First-principles data

monoclinic HfO2 (space group P21/c), Tc on Hf's site, charge -1, spin 1, about C1 symmetry, nucleus: O with 3 Hf at 2.08 to 2.13 Å, 2.66 Å from the atom with the most spin | r2SCAN on HSE06 geometries | ¹⁷O quadrupole coupling constant 1.48 MHz | integrated spin magnetization in the atom's Voronoi volume 0.046 electrons